DFT results

- monoclinic zirconium(IV) oxide, C_O-Ga_Zr, charge 0, spin 1/2, on the O site with 3 Zr at a mean 2.09 Å, about C1 symmetry, nucleus: Zr with 7 O at 2.04 to 2.35 Å, 3.32 Å from the atom with the most spin: r2SCAN on HSE06 geometries (remark: this charge is never the stable one; the isotropic part is numerically unsure by about 3 MHz; the isotropic part lacks core polarization; in a test radical the isotropic part was over 25% off the all-electron value) ⁹¹Zr isotropic hyperfine coupling constant -7.40 MHz
- ordered Hf₀.₅Zr₀.₅O₂ [Pc], Al_Zr-La_Hf, polar orthorhombic phase, Hf and Zr in alternate (001) planes, charge -1, spin 1/2, about C1 symmetry, nucleus: Zr with 7 O at 2.02 to 2.36 Å, 3.66 Å from the atom with the most spin: r2SCAN on HSE06 geometries (remark: this charge is never the stable one; the isotropic part is numerically unsure by about 3 MHz; the isotropic part lacks core polarization; in a test radical the isotropic part was over 25% off the all-electron value) ⁹¹Zr isotropic hyperfine coupling constant 2.33 MHz